[r²SCAN] PbIr2 (space group Pnma): Debye temperature from elastic constants = 208.7 K